rhombohedral LaAlO3 in R-3c, vacancy of La next to interstitial H, charge -2, C2 symmetry by HSE06 at r2SCAN's lattice → H-O bond distance at the defect site 0.966 angstrom
α-cristobalite SiO2(101) surface with a single-silanol density of 4.9 nm⁻², reaction O-AlEt2* + O3 → O-AlEt(OOOEt)* (oxidant's insertion; following O-H* + AlEt3 → O-AlEt2* + C2H6; the grafted Al is bonded to one O and one OH of the surface), slab model with a 1.63 nm² lateral cell by r2SCAN+rVV10 (remark: its electronic state is in doubt) → R(Al-O) in the transition-state geometry, new bond 1.97 angstrom, R(C-O) in the transition-state geometry, new bond 2.94 angstrom, d(Al–C) at the TS (bond cleaved) 2.06 angstrom, νi(TS), lower bound 55 cm-1
Ni (111) surface, no adsorbates, etch step CF4(g) → CF3 (on 1 Ni) + F (on 3 Ni) (CF4 breaking its C-F bond), periodic surface cell, 0.83 nm² in area by transition-state theory on r2SCAN+rVV10 (remark: not checked against measurements) → log10 of the rate per empty site in s⁻¹ for gas-phase reactant at 1 Torr crossing the barrier at 25 °C -21.2, log10 of the rate per empty site in s⁻¹ for gas-phase reactant at 1 Torr crossing the barrier at 250 °C -10.4, log10 of the rate per empty site in s⁻¹ for gas-phase reactant at 1 Torr crossing the barrier at 600 °C -4.3, log10 k_ads→TS (s⁻¹) at 25 °C, adsorbed state as reactant -14.7, log10 k_ads→TS (s⁻¹) at 250 °C, adsorbed state as reactant -2.7
a-Ga-Zn-O (cation ratio Ga:Zn = 2:1), Zn atom (bonded to 5 O; to 6 O without the defect; 3.83 Å from the defect) at an O vacancy holding one H (charge +1; as H on metal; the missing O was bonded to 2 Ga and 2 Zn; nearest metals Ga at 2.2 Å, Zn at 2.4 Å, Ga at 2.4 Å, Zn at 2.6 Å and Ga at 3.5 Å) by r²SCAN (remark: such values missed their lab check; a learned potential made the glass) → ⁶⁷Zn quadrupole coupling constant (C_Q) 20.1 MHz, EFG asymmetry parameter η 0.33
SiO2/Si0.75Ge0.25(001) strained to Si, O atom (bonded to 2 Si at 1.63 to 1.66 Å with an angle of 130°; 3.4 Å from the defect's centre; 0.8 Å into the amorphous SiO2 from the interface) at a Si dangling bond (backed by three Si) (charge 0; spin moment 1 μB; 0.8 Å into the Si0.75Ge0.25 from the interface) in a stack by r2SCAN ΔSCF on HSE06 geometries (remark: atoms' shifts narrowly missed their lab check; one small model of the interface; the alloy is an ordered stand-in; the mean of any spin-split line) → ΔBE(O 1s) vs. the interior mean of defect-free amorphous SiO2 -1.15 eV
ordered Mg0.25Zn0.75Se in P-43m, cubic, Sb incorporated on the Mg sublattice (Sb_Mg), chemically ordered alloy, elemental reservoirs (Δμi = 0 for all species) by rev-vdW-DF2 with HSE06 band edges (remark: not checked against measurements) → formation energy with the Fermi level at midgap 3.41 eV, most stable charge state with the Fermi level at midgap 1 e
B4 OZn, complex formed by an O vacancy and In incorporated on the Zn sublattice (V_O–In_Zn), spin-polarized, total moment 0 μB at charge state +3 and 1 μB at charge state +2, not the lowest-energy structure but a metastable one at charge state +3 by r²SCAN (remark: one charge is never the lowest (negative U); the pair isn't bound at some charges; one charge would lose its carrier to a band; such values missed their lab check) → relaxation energy in charge state +3, from the equilibrium geometry of charge state +2 0.64 eV, S (q = +3, from the q = +2 geometry) 51, 1D effective phonon energy ħΩ, charge +3, +3/+2 CCD 9 meV, relaxation energy in charge state +2, from the equilibrium geometry of charge state +3 1.11 eV, S (q = +2, from the q = +3 geometry) 68, 1D effective phonon energy ħΩ, charge +2, +3/+2 CCD 14 meV
ordered Hf0.5Zr0.5O2 in Pc, monoclinic, Rh incorporated on the Hf sublattice (Rh_Hf), spin-polarized, total moment 1 μB at charge state -4 and 0 μB at charge state -5, not the lowest-energy structure but a metastable one at charge state -5 by HISS (remark: it has rearranged away from the named sites; one charge is never the lowest (negative U)) → mass-weighted atomic displacement between the relaxed -4 and -5 charge states 3.60 amu^½ Å, largest atom displacement on changing charge state, -4/-5 0.25 angstrom
hexagonal BN, complex formed by a N vacancy and C incorporated on the N sublattice (V_N–C_N), at the measured lattice, charge +1, spin 1/2, about Cs symmetry, nucleus: B with 1 N at 1.41 Å and 1 C at 1.51 Å, 1.51 Å from the atom with the most spin by r2SCAN on HSE06 geometries (remark: in a test radical the isotropic part was over 25% off the all-electron value) → a_iso(¹¹B) -22.5 MHz, dipolar hyperfine coupling T of ¹¹B (A∥ = a_iso + 2T) -2.67 MHz
amorphous In-Ga-Zn-O (In:Ga:Zn = 4:1:1), In atom (bonded to 5 O at 2.06 to 2.20 Å), defect-free, melt-quenched sample 7 by HSE06 on r2SCAN geometries (remark: such values missed their lab check, which had only other elements; a learned potential made the glass) → ¹¹⁵In quadrupolar coupling constant C_Q 379 MHz
amorphous Al2O3 on amorphous InGaZn4O7, C on O's site with added H (charge +7; 2.8 Å into the amorphous InGaZn4O7 from the interface; nearest its centre are O at 0.9 Å, C at 1.3 Å and H at 1.3 Å) in a stack by PBEsol on HSE06 geometries (remark: atoms' shifts narrowly missed their lab check; one small model of the interface; includes a wider rearrangement of the stack; an unsure alignment; atoms move off their sites) → initial-state shift in the 1s binding energy of one oxygen atom caused by the defect centered 0.9 Å away 2.51 eV, initial-state shift in the 1s binding energy of one oxygen atom caused by the defect centered 1.7 Å away 2.07 eV, initial-state shift in the 1s binding energy of one oxygen atom caused by the defect centered 2.0 Å away 2.32 eV, initial-state shift in the 2p binding energy of one zinc atom caused by the defect centered 2.3 Å away 1.21 eV, initial-state shift in the 2p binding energy of one zinc atom caused by the defect centered 2.4 Å away 1.04 eV, initial-state shift in the 1s binding energy of one oxygen atom caused by the defect centered 2.5 Å away 2.27 eV
amorphous In-Ga-Zn-O (In:Ga:Zn = 5:1:3), In atom (with a share of the trapped electrons; neighbours O at 2.15, 2.17, 2.26 and 2.60 Å; nearest metal Zn at 2.61 Å; 3.01 Å from the defect) at interstitial H (charge -1; as a hydroxyl; nearest metals Zn at 2.4 Å, Zn at 2.5 Å, In at 2.7 Å, In at 3.0 Å and Zn at 3.1 Å) by r²SCAN (remark: a learned potential made the glass; it may ionize in a larger cell; metals trap two of the electrons, and in HSE06 such forms are almost never as stable as charge +1) → change in s-orbital occupation in the atomic sphere relative to the same atom in the defect-free structure 0.17
[Cu(C6H15NO3)(H2O)]²⁺ dissolved in water, trigonal bipyramidal, doublet, ligand bound by 3 alcohol OH and 1 amine N, protonated at coordinated alcohol O ×3; ligand, in any protonation state: triethanolamine by B3LYP-D4/C-PCM with no outer waters (remark: a structure keeps a stray imaginary mode) → largest harmonic wavenumber 3800 cm-1
Ni3Si in Pm-3m, cubic, Al solute, chemical-potential range limited by precipitation of the pure elements or by vacancies forming spontaneously, without other compounds as competing phases by optB86b-vdW on r2SCAN geometries (remark: not checked against measurements; a lower, disordered structure isn't counted; this route is in doubt) → Ni-rich equilibrium activation enthalpy of interstitial diffusion, with its most stable site as the zero of energy 5.41 eV, Si-rich equilibrium activation enthalpy of interstitial diffusion, with its most stable site as the zero of energy 4.68 eV
clean In0.5Ga0.5As(110), surface As atom (bonded to Ga and 2 In, and to Si of the adsorbate; 0.5 Å below the adsorbate-free surface's top heavy atom) beside reacted Si2Cl6 (split into Cl5Si2 (on As) and Cl (on Ga)), surface coverage 0.69 nm⁻² by PBEsol ΔSCF on r2SCAN+rVV10 geometries (remark: its lab check passed, but had no case like this; the alloy is an ordered stand-in; its calibration, in a metal, may not carry over; other products may be lower) → BE(As 3d5/2) relative to E_vac of the surface prior to adsorption (single-line experimental calibration) 45.98 eV
Ga_Hf near the a-HfO2/a-In3GaZn2O8 interface, 1.9 Å into the amorphous HfO2 from interface 1, at a site bonded to 8 O, Fermi level at the VBM of amorphous In3GaZn2O8, against α-Ga and hcp Hf by HSE (remark: one site in one model; includes a wider rearrangement of the stack; not converged with the cell's size; a hybrid's energy for a metal is a doubtful reference; not checked against measurements) → defect formation energy in charge state +1 5.41 eV
reaction SiH3CH3* → CH3* + SiH3* on Ni-terminated δ-Ni2Si(100) (axes b < a < c) precovered with 2.9 CH2CHCH2 per nm², slab area 1.05 × 10⁻¹⁴ cm² per cell by rev-vdW-DF2 (remark: this method missed its lab check on clean surfaces' barriers; the barrier may be too high, as the path starts above the reactants' lowest state; the layer rearranges into a higher form than its reference, and a lower one may exist; an earlier saddle may be higher) → apparent activation energy relative to the gas-phase reactant -0.02 eV
ferroelectric orthorhombic HfO2, complex formed by Mg incorporated on the Hf sublattice and Mg incorporated on the Hf sublattice (Mg_Hf–Mg_Hf), charge -1, spin 1/2, about C1 symmetry, nucleus: O with 1 O at 1.33 Å, 1 Mg at 2.06 Å and 1 Hf at 2.30 Å, with the most spin by HSE (remark: this charge is never the stable one; the electron may be partly the host's own) → Fermi contact hyperfine coupling a_iso of ¹⁷O -44.5 MHz, electron–nuclear dipolar coupling constant T for ¹⁷O (A∥ = A_iso + 2T) -87.6 MHz, spin density integrated over the atom's Voronoi cell 0.499 electrons, net s-electron spin within the atom's projector augmented-wave sphere 0.009 electrons, local p-channel spin population (PAW-sphere projection) 0.416 electrons
amorphous In-Ga-Zn-O (In:Ga:Zn = 2:3:1), In atom (with a share of the trapped electrons; neighbours O at 2.12, 2.25, 2.26 and 2.37 Å; nearest metal Ga at 2.51 Å; 3.59 Å from the defect) at interstitial H (charge -1; as a hydroxyl; nearest metals Zn at 2.3 Å, Zn at 2.4 Å, In at 2.6 Å, Ga at 2.6 Å and Ga at 2.7 Å) by r2SCAN ΔSCF (remark: not checked against measurements; a learned potential made the glass; metals trap two of the electrons, and in HSE06 such forms are almost never as stable as charge +1; includes a lasting rearrangement of the glass; without the cell's charged background, about 0.2 eV higher per unit of positive charge) → In 3d core-level binding energy shift relative to the In average in the defect-free film -0.34 eV
Zn2SnO4 (P4122) with Ce on 6.25% of the Zn sites (1.5×10²¹ cm⁻³), periodic array of neutral dopants, site beside 4 O, at the undoped r2SCAN lattice, site symmetry 2, no spin-orbit coupling by TASK on r2SCAN geometries (remark: not checked against measurements) → Fermi level relative to the conduction band minimum of the undoped host at the same electron concentration with a jellium background 1.301 eV
amorphous In-Ga-Zn-O (In:Ga:Zn = 2:1:2), In atom (bonded to 5 O; to 6 O without the defect; 2.13 Å from the defect) at an O vacancy (charge 0; the missing O was bonded to 3 In and 1 Zn; nearest metals In at 1.7 Å, Zn at 1.8 Å, In at 2.1 Å, In at 2.6 Å and Zn at 3.5 Å) by LAK on r2SCAN geometries (remark: such values missed their lab check, which had only other elements; a learned potential made the glass) → ¹¹⁵In quadrupolar coupling constant C_Q 197 MHz
wurtzite AlN in P6_3mc, hexagonal, complex formed by an Al vacancy and Si incorporated on the Al sublattice (V_Al–Si_Al), charge 0, spin 1, about C1 symmetry, nucleus: Al with 4 N at 1.87 to 1.89 Å, 3.79 Å from the atom with the most spin, mean of 2 alike by DD-PBE0 on HSE06 geometries → ²⁷Al nuclear quadrupole coupling constant (NQCC) 3.10 MHz, spin density integrated over the atom's Voronoi cell 0.000 electrons
intermediate in the aqueous cleavage of the Si-N bond of Si(CH3)(OH)2-NHSiH3 (a cluster model of SiCN) by HF with HCl, 3 further explicit waters, etchant at 1 mol/L, its parts already together, associative path; at this point: adduct by B3LYP-D4/C-PCM → silicon–nitrogen separation along the bond to the leaving group 2.116 angstrom, silicon–fluorine distance in the new bond 1.702 angstrom, bond angle between the newly attached and departing groups 175 deg
surface reaction MoOF4(ads) + Si(ads) → MoOF3(ads) + SiF(ads) on Mo(110) bearing 10.7 preadsorbed Si per nm², slab area 1.12 × 10⁻¹⁴ cm² per cell by rev-vdW-DF2 (remark: this method missed its lab check on clean surfaces' barriers; an adsorbed state may be short-lived; a lower path, on which other bonds change too, may exist; the barrier may be too low, as DFT didn't follow the whole path; DFT didn't follow the whole path) → reaction barrier referenced to the separately adsorbed reactants 0.52 eV